Simulation summary

gaseous Ru(allyl)I(CO)2, name: (allyl)dicarbonyliodoruthenium; binary-encounter-Bethe (BEB) theory on Hartree-Fock orbitals with an ωB97M-V threshold (remark: not checked against measurements; Hartree-Fock's electronic state may differ from DFT's); total electron-impact ionization cross section at 8 eV 0.00943 Å²; total electron-impact ionization cross section at 10 eV 0.930 Å²; total electron-impact ionization cross section at 12 eV 2.38 Å²; total electron-impact ionization cross section at 15 eV 4.90 Å²; total electron-impact ionization cross section at 20 eV 8.99 Å²; total electron-impact ionization cross section at 30 eV 15.5 Å²
a-In–Ga–Zn–O with cation ratio In:Ga:Zn = 3:1:1, O atom (bonded to 3 In at 2.04 to 2.08 Å), sample 1, generated by quenching, no defect introduced; HSE06 on r²SCAN geometries (remark: such values missed their lab check; a learned potential made the glass); quadrupole coupling C_Q of ¹⁷O 4.31 MHz
aqueous-phase [Zn(C2H3O2)2(H2O)4], octahedral, singlet, ligand bound by 2 carboxyl O; ligand, in any protonation state: acetate; ωB97M-V/SMD//B3LYP-D4 with no outer waters; intrinsic atomic orbital charge on Zn 1.55 e; mean intrinsic atomic orbital charge per acetate ligand -0.78 e; mean intrinsic atomic orbital charge per water ligand 0.00 e; intrinsic atomic orbital charge on the most positive H 0.428 e
GeSi3 (P-4m2), F on Ge's site, an ordered alloy; r²SCAN with HSE06 band edges (remark: this method missed its lab check); highest stable charge 1 e
Ir on W's site in free-standing monolayer 2H-WSe2; r²SCAN+rVV10+SOC (remark: such values missed their lab check); transition level above valence band (+2/+1) -0.68 eV; transition level below conduction band (+2/+1) 2.09 eV; transition level relative to the vacuum level (+2/+1) -5.77 eV; transition level above valence band (+1/0) 0.31 eV; transition level below conduction band (+1/0) 1.10 eV; transition level relative to the vacuum level (+1/0) -4.78 eV
Ta grown pseudomorphically on Hf(0001); r²SCAN+rVV10; lower principal misfit strain (positive if stretched) (against its own bcc (110)) -3.3 %; higher principal misfit strain (positive if stretched) (against its own bcc (110)) 18.5 %; biaxial misfit strain (positive if stretched) (against fcc (111) at the same volume per atom) 8.6 %
aniline adsorbed on a free monolayer of MoS2, undissociated, 0.72 molecules/nm²; RPA@PBEsol//r²SCAN+rVV10 (remark: not checked against measurements); adsorption energy (negative if bound) -0.53 eV
reaction TiI* → Ti* + I* on Si-terminated TiSi(210) (axes b < c < a); r²SCAN+rVV10//rev-vdW-DF2 (remark: this method puts whole depositions too far uphill); reaction energy (each species adsorbed separately) 1.16 eV